crystal & space group & system & functional & remark & result & experimental value \\
\hline
YZrFeGe2 & C2/m & - & r2SCAN+rVV10 & - & average volume per atom 18.0 Å³ per atom & - \\
C$_{8}$H$_{5}$ClN$_{4}$ & P$\bar{1}$, no. 2 & - & r2SCAN+D3(BJ)-ATM & - & m$_{e}$* 2.30 mₑ & - \\
Ti$_{4}$N$_{2}$O$_{5}$ & I4cm, no. 108 & - & r²SCAN & without LO-TO splitting & highest Γ-point phonon frequency 782 1/cm & - \\
BiRu$_{2}$O$_{6}$ & P$\bar{3}$1m, no. 162 & - & GGA-PBEsol & - & formation enthalpy -1.11 eV/atom & - \\
Ni$_{9}$Mn$_{2}$Hf & I4/mmm, no. 139 & ordered, space group I4/mmm, 56% unlike pairs & r²SCAN & - & electronic DOS in a window of about ±0.4 eV centered on the Fermi energy 0.596 states/eV per atom; degree of spin polarisation around E$_{F}$ -30.15 %; largest atomic spin magnetic moment 3.729 μB; energy relative to the P4/mmm ordering 9.036 meV atom⁻¹ & - \\
Al$_{4}$CuRh$_{2}$ & I4/mmm, no. 139 & - & HSE & - & average volume per atom 14.3 Å³ per atom & - \\
HfSeCl$_{2}$ & R3m, no. 160 & - & GGA-PBEsol & - & frequency of the lowest Γ-point optical mode (negative values denote imaginary frequencies) 107.8 1/cm; average ε$_{∞}$ 11.54; zero-frequency electronic refractive index (directional average) 3.397 & - \\
CuCoP & F$\bar{4}$3m, no. 216 & - & GGA-PBEsol & - & C$_{44}$ 70.82 GPa; isotropic Poisson ratio (VRH) 0.354; aggregate compressional wave velocity V$_{P}$ 6.173 km s⁻¹; polycrystalline transverse sound velocity 2.936 km s⁻¹; Debye temperature (elastic) 429.4 K & - \\
Cs2ZnCl3F2 & No. 38 & +0.5% uniaxial strain along [010] & GGA-PBEsol & - & average volume per atom 26.2 Å³ per atom & - \\
SnCoSc$_{2}$ & P4/mmm, no. 123 & - & PBEsol+DMFT & - & largest long-lived d-shell local moment in the paramagnetic state 0.444 μB; largest instantaneous d-shell magnetic moment 1.474 μB; quasi-particle mass in units of the bare band mass 1.489 & - \\
C18H12Cl4 & P-1 & - & r2SCAN+D3(BJ) & doubtful & directional harmonic mean hole mass ⟨1/m$_{h}$*⟩⁻¹ 0.768 mₑ & - \\
PtRuSc$_{2}$ & Fm$\bar{3}$m, no. 225 & - & r²SCAN & - & formation enthalpy -1.04 eV/atom & - \\
PtCo & Amm2, no. 38 & - & r²SCAN & - & mass per unit volume 15.79 g cm⁻³; average distance from each atom to its closest neighbor 2.612 Å; a-axis length 4.292 Å; b-axis lattice constant 8.016 Å; lattice constant c 4.660 Å; Co-site bond length averaged over the 12 nearest neighbours 2.655 Å & PtCo (P4/mmm): density = 15.5 g/cm³ (equiatomic permanent-magnet alloy) \\
FePbIn$_{2}$Cl$_{6}$ & R$\bar{3}$, no. 148 & -1.6% strain applied along the [11$\bar{2}$0] axis & AM05 & - & theoretical energy band gap 0.00 eV & - \\
NiAlO$_{3}$ & R3c, no. 161 & - & GGA-PBEsol & without LO-TO splitting & highest Γ-point phonon frequency 673 1/cm & - \\
La$_{2}$CCl$_{2}$ & P$\bar{3}$m1, no. 164 & - & HSE06+D3(BJ) & - & m$_{e}$* 0.53 mₑ & - \\
Bi$_{3}$InTl$_{2}$ & P4/mmm, no. 123 & - & r²SCAN & - & average volume per atom 31.5 Å³ per atom & - \\
Cu$_{4}$Ni$_{3}$Co & R3m, no. 160 & - & r²SCAN & - & formation enthalpy 0.05 eV/atom & - \\
C54 titanium digermanide & Fddd, no. 70 & uniaxial [100] strain of +3%, laterally clamped & r2SCAN-L & - & electronic DOS in a window of about ±0.2 eV centered on the Fermi energy 0.366 states/eV per atom & - \\
ordered CaGe$_{2}$Se$_{1.5}$S$_{1.5}$ & P2/m, no. 10 & - & LDA & - & theoretical energy band gap 0.69 eV & - \\
Al (aluminium) & P6/mmm, no. 191 & - & LDA (VWN) & - & electronic DOS in a window of about ±0.2 eV centered on the Fermi energy 0.508 states/eV per atom & - \\
CuAg & R$\bar{3}$m, no. 166 & -0.75% strain applied along the [0001] axis & MEAM (force field) & - & strain energy 0.375 meV atom⁻¹; uniaxial stress (+ tensile, − compressive) -1.088 GPa & - \\
Ni$_{3}$Co$_{3}$PtMn & Amm2, no. 38 & +1% biaxial strain parallel to (010) & GGA-PBEsol & - & longest Mn bond length in the first coordination shell 2.621 Å; (010) out-of-plane strain -1.274 % & - \\
ordered FeSbSe$_{0.75}$S$_{0.25}$ & P1, no. 1 & - & r²SCAN & doubtful & directional harmonic mean hole mass ⟨1/m$_{h}$*⟩⁻¹ 0.986 mₑ & - \\